Calculated properties

| Compound | Space group | Method | Result |
|---|---|---|---|
| ReTi₂WS₈ | Pmm2 | r²SCAN+D3(BJ) | crystal density 5.473 g/cc; mean NN distance 2.391 Å; lattice parameter along the a axis 3.199 Å; b-axis length 12.13 Å; unit-cell parameter c 5.645 Å; mean Ti-site bond distance (CN = 6) 2.422 Å |
| ordered CaZnS₁.₅Se₀.₅ | P3m1 | PET-MAD-S 1.6+D3(BJ) (machine-learned potential) | formation enthalpy -1.50 eV atom⁻¹ |